Calculated properties

With DFT-PBEsol, we obtain for monoclinic Y3CS (C2/m) a mass density of 4.76 g/cm³, a formation energy with respect to competing phases of -2 meV atom⁻¹ and a N(E_F) of 0.49 per eV per atom.

Calculations on Li2Ca2GaAlN4 (P21) with r²SCAN+rVV10 yield a K_0 of 120 GPa.

With DFT-r2SCAN, we obtain for the (20-1) surface of monoclinic Ba2Sr(BO3)2 (C2/c) an E_vac − E_VBM of 4.3 eV.

With DFT-r2SCAN, we obtain for tetragonal Al2CTe (P41212) a K_0 of 89 GPa.

Calculations on Co3RuBe4 (Fmm2) (gap: HSE06, wavelength: 248, period: 100, width: 30, height: 150) with r²SCAN, with independent particles yield an index of refraction of the film at 248 nm of 1.50 and an imaginary refractive index k of the film at 248 nm of 1.87.

With r²SCAN with independent particles and HSE06's gap, at long wavelengths, we obtain for triclinic Y3Zr9Pt9Au3Sb16 (P1) a long-wavelength birefringence in the independent-particle approximation of 0.063 and a zero-frequency IPA refractive index n(0) of 4.90.

Calculations on rock-salt CaS (Fm-3m) with DD-r²SCANH yield an E_g^dir − E_g (DD-r2SCANH) of 0.92 eV.

Calculations on orthorhombic Zr2Nb2MoN6 (Cmcm) with DFT-r2SCAN yield an E_form of -1.5 eV per atom.